Calculated properties

Within r²SCAN on r²SCAN+rVV10 geometries, an F atom (bonded to Xe, and to Hf of the surface) of intact adsorbed XeF2 on amorphous HfO$_2$ with 6.7 F atoms/nm² (surface coverage 0.84 nm⁻²) (remark: one small patch, and a learned potential made the glass; the surface is metastable, as it has a lower form; at best metastable, as a reacted form is lower; less sure, as electrons probably drifted into a level that the hole pulls down) is found to have a Bader charge of F (with the core hole, counting its charge) of 0.00 e and an adsorbate's gain of Bader electrons with the core hole (which overstates the charge transfer) of 0.22.

Within r²SCAN on r²SCAN+rVV10 geometries, an F atom (bonded to Si of the surface; one of 3 alike) of reacted NF3 (split into N (on Si) and 3 × F (on Si)) on Si(100)-(2×1), with one F on each dimer atom (coverage 0.85 per nm²) (remark: other products may be lower) is found to have a Bader charge of F (ground state) of -0.82 e, a Bader charge of F (with the core hole, counting its charge) of 0.01 e, an adsorbate's gain of Bader electrons with the core hole (which overstates the charge transfer) of 0.17 and a range of the initial-state F 1s shifts over the like atoms (highest less lowest) of 0.32 eV.

An F atom (bonded to 3 Ta of the surface; one of 2 alike) of reacted WF6 (split into F4W (on Ta) and 2 × F (on Ta)) on clean (110) surface of tantalum (surface coverage 0.81 nm⁻²) was studied in r²SCAN on r²SCAN+rVV10 geometries (remark: other products may be lower), where its Bader charge of F (ground state) equals -0.77 e, its Bader charge of F (with the core hole, counting its charge) equals -0.09 e and its adsorbate's gain of Bader electrons with the core hole (which overstates the charge transfer) equals 0.40.

An F atom (in F5W; bonded to W; F-W 1.87 Å) of the adsorbed product of the step WF6 → WF5* + F* on bare Pt(111) (coverage 0.94 per nm²) was studied in r²SCAN on r²SCAN+rVV10 geometries (remark: the program warned about the relaxation's electronic state; the product may have lower forms; a charge-transfer final state, so the main line may lie higher), where its Bader charge of F (with the core hole, counting its charge) equals 0.03 e and its adsorbate's gain of Bader electrons with the core hole (which overstates the charge transfer) equals 0.81.

Within DFT-r2SCAN, F bound to the C vacancy in Ta$_2$C in No. 164 (nearest neighbors of F: 6 Ta) is found to have a Bader charge of F of -0.89 e and a Bader volume of F of 8.9 Å³.

Within r²SCAN on r²SCAN+rVV10 geometries, an F atom (bonded to Ti of the surface) of reacted CF (split into C (on N and Ti) and F (on Ti)) on bare, unpassivated (100) TiN (surface coverage 0.86 nm⁻²) (remark: other products may be lower) is found to have a Bader charge of F (ground state) of -0.69 e, a Bader charge of F (with the core hole, counting its charge) of 0.00 e and an adsorbate's gain of Bader electrons with the core hole (which overstates the charge transfer) of 0.36.

Within r²SCAN on r²SCAN+rVV10 geometries, an F atom (in F5Mo; bonded to Mo; one of 3 alike) of reacted MoF6 (split into F5MoO (with O from the slab, on In) and F (on In)) on fluorinated bixbyite-type In$_2$O$_3$(111) with 3.4 F atoms/nm² in bridge sites (surface coverage 0.56 nm⁻²) (remark: other products may be lower; less sure, as electrons probably drifted into a level that the hole pulls down) is found to have a Bader charge of F (with the core hole, counting its charge) of 0.07 e and an adsorbate's gain of Bader electrons with the core hole (which overstates the charge transfer) of 0.35.

A surface F atom (bonded to C of the adsorbate; 1.7 Å above the adsorbate-free surface's top heavy atom) beside reacted CH2 (turned into CH2F (with F from the slab, on Al)) on fluorinated α-Al$_2$O$_3$(0001) surface with 15.3 bridging F atoms per nm² (surface coverage 0.73 nm⁻²) was studied in r²SCAN on r²SCAN+rVV10 geometries (remark: other products may be lower), where its Bader charge of F (ground state) equals -0.65 e and its Bader charge of F (with the core hole, counting its charge) equals 0.07 e.

Within DFT-r2SCAN, F migration by the interstitial mechanism in Ti2AlN in P63/mmc (at the highest saddle for diffusion in three dimensions, F next to 1 Al and 3 Ti, host N displaced off the lattice sites) is found to have a Bader charge of F of -0.96 e and a Bader volume of F of 9.8 Å³.

Within r²SCAN on r²SCAN+rVV10 geometries, an F atom (bonded to Xe, and to Zr of the surface) of intact adsorbed XeF2 on hydroxylated monoclinic ZrO2(-111), with 4.5 bridging OH per nm² (coverage 0.75 per nm²) (remark: at best metastable, as a reacted form is lower; less sure, as electrons probably drifted into a level that the hole pulls down) is found to have a Bader charge of F (with the core hole, counting its charge) of -0.02 e and an adsorbate's gain of Bader electrons with the core hole (which overstates the charge transfer) of 0.36.